With rev-vdW-DF2, we obtain for atomic Rh adsorbed on Si-terminated MnP-type RhSi(011) (axes b < a < c) precovered with 2.5 Cl per nm² (slab cell with a surface area of 1.58 nm²) a smallest bond length between Rh of the adsorbate and Si of the surface of 2.23 angstrom and a minimum Rh-Rh bond length between adsorbate and surface of 2.65 angstrom.